1. Na5Ni2F12 [C2]: r2SCAN+U crystallographic density Dx 3.18 g/cm³, decomposition energy (negative if stable) 32 meV per atom
2. Hf11Ge5O32 [P-4]: hybrid DFT (HSE06) formation enthalpy -3.02 eV/atom
3. monoclinic Cu2 Li2 Ni1 Zn1 [C2/m]: DFT (r2SCAN) K0 86 GPa
4. U3Rh2HgZn3 [P-62m]: the Hubbard-I limit (on PBEsol, with multiplets scaled as the lanthanides' are) valence state of the f-block ion (Hubbard-I limit) 4, valence-band-to-f charge-transfer energy in the Hubbard-I approximation 0.3 eV
5. Pb3EuCl8 [R-3m]: r2SCAN+rVV10 average potential for lithium uptake down to 1.5 V 2.06 V, lithium storage capacity with a lower cutoff voltage of 1.5 V 152 mAh/g, volume change on Li uptake down to 1.5 V 0.0 %
6. tetragonal F8 Pb1 Zr1 [I-4m2]: r2SCAN+rVV10 calculated smallest direct band-gap energy Eg,dir 3.16 eV
7. monoclinic Cs2 Se9 Sn4 [C2]: r2SCAN+rVV10 mean atomic volume 32.8 Å³ per atom
8. orthorhombic Ni3 Si2 Sn1 [Cmc21]: DFT (PBE) formation enthalpy -0.39 eV/atom
9. hexagonal Na1 Nb1 O2 [P63/mmc]: DFT (PBEsol) mean atomic volume 10.9 Å³ per atom
10. tetragonal Hf1 Mg1 N2 [I41/amd]: DFT (r2SCAN) formation enthalpy -1.68 eV/atom
11. Cr2TiO6 [P42/mnm]: DFT (r2SCAN) decomposition energy (negative if stable) 51 meV per atom, Fermi-level density of states 0.27 per eV per atom
12. CsNaSe [P4/nmm]: r2SCAN+rVV10 shear modulus 10 GPa, Young's modulus 26 GPa
13. wurtzite-derived Mg2PN3: DFT (r2SCAN) crystallographic density Dx 3.12 g/cm³, decomposition energy (negative if stable) -244 meV per atom, energy of cohesion 4.65 eV/atom
14. monoclinic Ge1 K1 Mg1 S3 [Cm]: hybrid DFT (HSE06) calculated smallest direct band-gap energy Eg,dir 3.71 eV
15. trigonal Ga2 Li3 Ni1 [P3m1]: DFT (r2SCAN) crystallographic density Dx 4.62 g/cm³, decomposition energy (negative if stable) 43 meV per atom, energy of cohesion 2.80 eV/atom, Fermi-level density of states 0.31 per eV per atom
16. monoclinic Ac7 Cl25 K4 [Pm]: HSEsol calculated electronic band gap 5.80 eV
17. tetragonal Hf1 Mn3 Rh4 [P4/mmm]: DFT (r2SCAN) mean atomic volume 14.8 Å³ per atom
18. half-Heusler LiGaSn: DFT (r2SCAN) mean atomic volume 21.1 Å³ per atom
19. hexagonal Au1 La1 Sb1 [P63/mmc]: DFT (r2SCAN) formation enthalpy -1.12 eV/atom
20. AgMnF4 [I41md]: DFT (PBE) calculated electronic band gap 1.25 eV
21. cubic SrRuO3 [Pm-3m]: DFT (r2SCAN) largest atomic magnetic moment 1.12 μ_B, magnetization 0.39 T, abs(P(EF)) 65 %; vs measured: SrRuO3 (Pnma): saturation magnetisation 0.2 T; SrRuO3 (perovskite, Pnma): ordered moment 1.4 μB (for Ru, neutron diffraction)
22. double perovskite Sr2LuSbO6 [P21/c]: G₀W₀@r2SCAN (with r2SCAN's spin-orbit coupling added) calculated direct QP gap (G₀W₀+SOC) 6.18 eV, calculated Eg,dir − Eg (G0W0+SOC) 0.16 eV
23. monoclinic Cu9 Hg2 S7 [C2]: DFT (r2SCAN) formation enthalpy -0.21 eV/atom
24. tetragonal In2 Pd3 W15 [P4/mmm]: DFT (r2SCAN) K0 246 GPa